DFT results

amorphous Sc2O3, reaction Sc-O + H2O → Sc-OH + H-O of one molecule with one Sc-O bond, at one 2.02 Å bond picked for a low transition state, with the attacked Sc bonded to 6 O, and the leaving O to 3 Sc at angles of 98° and 123° to the bond / PBE0-D3(BJ) on r2SCAN+rVV10 geometries (remark: the same calculation in r2SCAN+rVV10 missed its lab check on reaction energies; a learned potential made the glass; other bonds change too; the search is unsure in glasses with a metal; the attacked bond doesn't fully break) / reaction energy (from the free gas and the empty glass, negative if favourable) -0.74 eV
freestanding Hf0.5Zr0.5O2 membrane with (211) faces and 2 cation layers, derived from the antipolar orthorhombic Pbca polymorph, 10.0 x 5.2 x 5.1 Å reference cell for hkl, interleaved Hf and Zr planes, uncovered surfaces / r2SCAN+rVV10 (remark: not checked against measurements; it may have no barrier to the lower form; only metastable) / surface energy (mean of both faces) 1.54 J/m² / energy relative to the bulk monoclinic (P21/c) phase 1105.0 meV per cation / energy above the lowest structure found for this film 44 meV per cation / magnitude of the difference between its faces' vacuum levels 0.03 eV
the Σ35 (513)[11-2] symmetric tilt grain boundary in fluorite CoSi2 / PBEsol (remark: not checked against measurements; may include another fault beside the boundary; a lower structure may exist) / work of separation 3.20 J/m²
Si(111), with one H on each top Si atom, reaction Si-H* + MoO2Cl2 → Si-MoO2Cl* + HCl (ligand exchange on a hydrogen-ended surface), 1.15 nm² simulation cell / HSE06-D3(BJ)//r2SCAN+rVV10 with a CCSD(T) cluster correction (remark: not checked against measurements) / desorption energy of the gaseous product 0.22 eV
S at the symmetric Σ11 (113)[1-10] tilt GB in face-centered cubic Rh, 1.19 at/nm² of solute / PBEsol (remark: the same calculation in r2SCAN missed its lab check) / segregation energy from its most stable site in bulk Rh (negative if bound) (most stable site) -0.68 eV
α-cristobalite SiO2(101) at a single-silanol coverage of 4.9 groups/nm², etch step (*O)2Si(OH)2 + H2O(g) + NH3(g) → (*O)Si(OH)3 + *OH + NH3(g) (H2O breaking the Si-O back bond, with NH3 as the proton's relay; once the site has reacted with 1 H2O), lateral cell size: 1.63 nm² / r2SCAN+rVV10 / zero-point correction to the co-adsorption energy of both molecules before reaction 0.22 eV / zero-point correction to the reaction energy (from the separated reactants to the separated products) 0.12 eV
gas-phase adduct of NbCl5 with H2O2 preceding protonolysis to Nb(OOH)Cl4 and HCl, singlet spin state / PW6B95-D3(BJ)//ωB97X-D3(BJ) (remark: not checked against measurements) / enthalpy at 298 K relative to the separated reactants -58.8 kJ/mol
gas-phase GaBr3(C2H4) fragmentation yielding GaBr3 and C2H4 / PBE0-D3(BJ)//ωB97X-D3(BJ) (remark: not checked against measurements) / bond dissociation energy at 0 K 0.43 eV